[optB88-vdW] Mn2ZrWO8 (Cmmm), (010) surface, t_film = 10.5 Å (remark: not the ground state): ionization potential (IP) = 5.92 eV
[PBEsol] Zr2N2S (P-3m1), (11-20) surface, t_film = 5.4 Å: ionization potential (IP) = 4.07 eV
[HISS] Mg3SSe2 (Immm), (001) surface, 11.4 Å film: ionization potential (IP) = 5.89 eV
[HISS] Sr2CdSb2 (Cmc2_1), (100) surface, t_film = 7.1 Å: ionization potential (IP) = 4.30 eV